Computed values

We ran HSE06 hybrid DFT on NiPdO2 in Pmmm and found that its energy of formation is -0.88 eV/atom.
We ran DFT (PBEsol) on Sc₃SnB (scandium tin boride) in No. 221 and found that its energy of formation is -0.64 eV/atom.